Computed values

the reaction Ti(N(CH3)2)4* → Ti(CH3NCH2)(N(CH3)2)3* + H* on Si-terminated C49-TiSi2(021) (axes a < c < b)
functional: r2SCAN+rVV10//rev-vdW-DF2
remark: the same calculation in rev-vdW-DF2 missed its lab check
activation barrier relative to the adsorbed reactant: 1.10 eV
E_TS − E(gas-phase reactant): -0.96 eV

reaction Ru(tmm)(CO)3* → Ru(CO)3* + tmm* on Ru(0001) precovered with 7.5 H per nm², 1.59 nm² cell, tmm: trimethylenemethane
functional: r2SCAN+rVV10//rev-vdW-DF2
remark: the same calculation in rev-vdW-DF2 missed its lab check on clean surfaces' barriers; an adsorbed state may be short-lived; DFT didn't follow the whole path
activation barrier relative to the adsorbed reactant: 0.41 eV

CH₃CCH(ads) → CH₃CC(ads) + H(ads) on the Rh(111) surface
functional: optB88-vdW//rev-vdW-DF2
remark: the same calculation in rev-vdW-DF2 missed its lab check
activation barrier relative to the adsorbed reactant: 1.09 eV
E_TS − E(gas-phase reactant): -1.62 eV

surface reaction MoCl₅_ads → MoCl₄_ads + Cl_ads on Mo(110) with 3.6 × 10¹⁴ cm⁻² of preadsorbed C₂H₅, 1.12 nm² of surface per periodic cell
functional: rev-vdW-DF2
remark: this method missed its lab check on clean surfaces' barriers; the layer rearranges into a higher form than its reference, and a lower one may exist; it may split as it lands; only an estimate, as no saddle converged; further bonds break past the saddle
activation barrier relative to the adsorbed reactant: 0.21 eV

SiClI₃* → SiI₃* + Cl* on Co/Si-terminated CoSi(100)
functional: r2SCAN+rVV10//rev-vdW-DF2
remark: the same calculation in rev-vdW-DF2 missed its lab check; an adsorbate has partly split; the slab's lower magnetic state isn't used
activation barrier relative to the adsorbed reactant: 1.22 eV

Al(N(CH₃)₂)2(Me-amd)* → Al(N(CH₃)₂)(Me-amd)* + N(CH₃)₂* on the Al/Ir-terminated IrAl(110) surface, Me-amd: N,N'-dimethylacetamidinate
functional: r2SCAN+rVV10//rev-vdW-DF2
remark: the same calculation in rev-vdW-DF2 missed its lab check
activation barrier relative to the adsorbed reactant: 1.02 eV
E_TS − E(gas-phase reactant): -2.11 eV

CH₃CH(CH₃)NCH(ads) → CH₃CH(CH₃)NC(ads) + H(ads) on the Ni(111) surface
functional: RPBE//rev-vdW-DF2
activation barrier relative to the adsorbed reactant: 0.65 eV

SiH₃F(ads) → SiH₃(ads) + F(ads) on hexagonal MoSi₂(10-11) (Si termination)
functional: rev-vdW-DF2
remark: this method missed its lab check
activation barrier relative to the adsorbed reactant: 0.79 eV
E_TS − E(gas-phase reactant): 0.52 eV

CH₃N(CH₃)CH₂CHN(CH)CH₃* → CH₃N(CH₃)CH₂CHN(C)CH₃* + H* on Al/Co-terminated CoAl(110)
functional: RPBE//rev-vdW-DF2
activation barrier relative to the adsorbed reactant: 0.48 eV

reaction SiCl₃I* → SiCl₂I* + Cl* on Ru/Si-terminated CsCl-type RuSi(110)
functional: r2SCAN+rVV10//rev-vdW-DF2
remark: the same calculation in rev-vdW-DF2 missed its lab check; only an estimate, as no saddle converged
activation barrier relative to the adsorbed reactant: 0.31 eV
E_TS − E(gas-phase reactant): -0.53 eV

reaction Cu(CF3C(O)CC(CF3)O)(hfac)* → Cu(hfac)* + CF3C(O)CC(CF3)O* on Al-terminated θ-CuAl2(001), hfac: hexafluoroacetylacetonate
functional: optB88-vdW//rev-vdW-DF2
remark: the same calculation in rev-vdW-DF2 missed its lab check; the saddle has no imaginary mode on a rigid slab; the surface itself rearranges; further bonds break past the saddle
activation barrier relative to the adsorbed reactant: 0.72 eV

the reaction cyclo[CH2CH2CH2CH2CH2CH2]* → cyclo[CH2CH2CH2CH2CH2CH]* + H* on Ir(211)
functional: optB88-vdW//rev-vdW-DF2
remark: the same calculation in rev-vdW-DF2 missed its lab check
activation barrier relative to the adsorbed reactant: 0.39 eV
E_TS − E(gas-phase reactant): -0.52 eV

decomposition step of surface-bound cyclic C(O)CH₂CHCHCHCHCHCH to cyclic C(O)CHCHCHCHCHCHCH plus adsorbed H on Cu(111)
functional: rev-vdW-DF2
remark: this method missed its lab check
activation barrier relative to the adsorbed reactant: 1.10 eV
E_TS − E(gas-phase reactant): -0.07 eV

the reaction Ti(CH3)Cp2* → TiCp2* + CH3* on Al-terminated Al3Ti(110)
functional: rev-vdW-DF2
remark: this method missed its lab check; only an estimate, as no saddle converged
activation barrier relative to the adsorbed reactant: 0.25 eV

NbI* → Nb* + I* on Si-terminated NbSi₂(10-12)
functional: r2SCAN+rVV10//rev-vdW-DF2
remark: the same calculation in rev-vdW-DF2 missed its lab check
activation barrier relative to the adsorbed reactant: 0.81 eV

fragmentation of adsorbed Ru(PF₃)₂ into Ru(PF₃) and PF₃ adspecies on Al-terminated RuAl(100)
functional: optB88-vdW//rev-vdW-DF2
remark: the same calculation in rev-vdW-DF2 missed its lab check
activation barrier relative to the adsorbed reactant: 1.87 eV